{"compound": "SiGe", "space_group": "Iba2", "method": "DFT-LDA", "remark": "doubtful: it includes the strain energy of another functional's geometry", "energy of mixing from Si and Ge in the Ia-3 structure [meV/atom]": 15.42}
{"compound": "SiGe7", "space_group": "R3, no. 146", "method": "revTPSS", "remark": "doubtful: it includes the strain energy of another functional's geometry", "energy of mixing from Si and Ge in the Ia-3 structure [meV/atom]": 11.44}